{"formula": "gas-phase formation of RuF4I and SiH2FI from RuF5 and SiH2I2 via ligand exchange", "xc": "ωB97X-D3(BJ)", "newly formed Ru–I bond distance in product 1 [angstrom]": 2.48, "Ru–I Mayer bond order in the first product (new bond)": 1.30, "first product's Hirshfeld charge on ruthenium [e]": 0.82, "length of the newly formed Si–F bond in the second product [angstrom]": 1.60, "Si-F Mayer BO (bond formed, product 2)": 1.11, "partial atomic charge of silicon in the second product (Hirshfeld method) [e]": 0.39}